Ru(0001) (clean surface), surface Ru atom (bonded to H and 9 Ru, and to Si of the adsorbate; 0.1 Å above the adsorbate-free surface's top heavy atom) beside reacted SiH2 (split into SiH (on Ru) and H (on Ru)), coverage 0.99 per nm²; PBEsol ΔSCF on r2SCAN+rVV10 geometries (remark: its lab check passed, but had no case like this; other products may be lower); core-level Ru 3d5/2 binding energy (from the Fermi level, calibrated to one measured line): 279.65 eV; core-level Ru 3d5/2 binding-energy shift (relative to the substrate's own line): -0.35 eV
bare RuAl(110), surface Ru atom (bonded to 6 Al and 4 Ru, and to N of the adsorbate; 0.1 Å above the adsorbate-free surface's top heavy atom; one of 2 alike) beside adsorbed atomic N, coverage 1.00 per nm²; r2SCAN ΔSCF on r2SCAN+rVV10 geometries (remark: its lab check passed, but had no case like this; its calibration, in a metal, may not carry over); core-level Ru 3d5/2 binding energy (from the Fermi level, calibrated to one measured line): 279.39 eV